Simulation summary

LDA run on Ir3Au (space group I4/mmm), on the lattice of Ir3Rh (remark: doubtful) finished: mean Fermi velocity ⟨v_F⟩ = 4.152 10⁵ m/s
vdW-DF run on RuIr (space group P-3m1), -2% biaxial strain in the (0001) plane finished: mean Fermi velocity ⟨v_F⟩ = 4.924 10⁵ m/s, ΔE vs. the undeformed cell = 21.25 meV per atom, half-trace of the in-plane stress tensor (compression negative) = -12.56 GPa
LDA run on Heusler FeCo2Ge (space group Fm-3m), -2% biaxial strain in the (110) plane finished: mean Fermi velocity ⟨v_F⟩ = 1.891 10⁵ m/s, spin polarisation of the electronic states near the Fermi level = -69.39 %, highest spin magnetic moment among all atomic sites = 2.608 μB
LDA run on V2MoNi (space group P4/mmm), at 1.5 GPa (remark: doubtful) finished: mean Fermi velocity ⟨v_F⟩ = 2.423 10⁵ m/s
LDA run on YGa3 (space group Pm-3m), -3% biaxial strain in the (001) plane (remark: doubtful) finished: mean Fermi velocity ⟨v_F⟩ = 7.112 10⁵ m/s
r²SCAN run on RuPd3 (space group Pm-3m), on the lattice of FePd3 (remark: doubtful) finished: mean Fermi velocity ⟨v_F⟩ = 3.495 10⁵ m/s
WC run on omega-titanium, -0.5% uniaxial strain along [0001] finished: mean Fermi velocity ⟨v_F⟩ = 2.153 10⁵ m/s
optB88-vdW run on BaSrRhGe (space group R3m), -1% biaxial strain in the (0001) plane (remark: doubtful) finished: mean Fermi velocity ⟨v_F⟩ = 2.294 10⁵ m/s
r²SCAN run on B2 iron monosilicide (remark: doubtful) finished: mean Fermi velocity ⟨v_F⟩ = 1.529 10⁵ m/s
MS1 run on TiFe2Ga (space group Fm-3m), +1.5% biaxial strain in the (001) plane finished: mean Fermi velocity ⟨v_F⟩ = 2.246 10⁵ m/s, spin polarisation of the electronic states near the Fermi level = -75.73 %, highest spin magnetic moment among all atomic sites = 0.707 μB
PBEsol+SOC run on TiPo (space group P63/mmc) finished: mean Fermi velocity ⟨v_F⟩ = 1.212 10⁵ m/s
r2SCAN+rVV10 run on PbSiC2 (space group Pmm2) (remark: doubtful) finished: mean Fermi velocity ⟨v_F⟩ = 7.145 10⁵ m/s
LDA run on Ti3Sn (space group Pm-3m), +1.6% biaxial strain in the (001) plane, other dimensions held finished: mean Fermi velocity ⟨v_F⟩ = 1.904 10⁵ m/s, ΔE vs. the undeformed cell = 5.645 meV per atom, half-trace of the in-plane stress tensor (compression negative) = 3.999 GPa
PBEsol run on BaZrPI (space group R3m) finished: mean Fermi velocity ⟨v_F⟩ = 2.255 10⁵ m/s
r²SCAN run on Ni2AuZn (space group I4/mmm), -1.5% biaxial strain in the (001) plane finished: mean Fermi velocity ⟨v_F⟩ = 3.265 10⁵ m/s, ΔE vs. the undeformed cell = 1.700 meV per atom, half-trace of the in-plane stress tensor (compression negative) = -1.469 GPa
N12 run on CsCl-type lanthanum monophosphide (remark: doubtful) finished: mean Fermi velocity ⟨v_F⟩ = 3.232 10⁵ m/s
WC run on Pt2CuGa (space group P4/mmm) (remark: doubtful) finished: mean Fermi velocity ⟨v_F⟩ = 5.162 10⁵ m/s
HSE06 run on PtVGeSi (space group P4mm) (remark: doubtful) finished: mean Fermi velocity ⟨v_F⟩ = 4.181 10⁵ m/s
PBEsol run on L12 Fe3Pt (space group Pm-3m), spins parallel finished: mean Fermi velocity ⟨v_F⟩ = 3.064 10⁵ m/s, highest spin magnetic moment among all atomic sites = 2.577 μB; vs experiment: Fe3Pt (ordered fcc, Pm-3m): ordered moment = 2.7 μB (for Fe)
r2SCAN+rVV10+SOC run on CaIn2Sb (space group P4/mmm), at 4.5 GPa (remark: doubtful) finished: mean Fermi velocity ⟨v_F⟩ = 8.313 10⁵ m/s
HSE06 run on MgAl (space group C2/m), on the lattice of MgGa (remark: doubtful) finished: mean Fermi velocity ⟨v_F⟩ = 11.18 10⁵ m/s
MS0 run on CaZrPI (space group R3m) finished: mean Fermi velocity ⟨v_F⟩ = 1.674 10⁵ m/s
r²SCAN run on RhPd3 (space group Pmmm) finished: mean Fermi velocity ⟨v_F⟩ = 3.689 10⁵ m/s, spin polarisation of the electronic states near the Fermi level = -44.37 %
LAK run on NiAs-type scandium monotelluride (remark: doubtful) finished: mean Fermi velocity ⟨v_F⟩ = 2.789 10⁵ m/s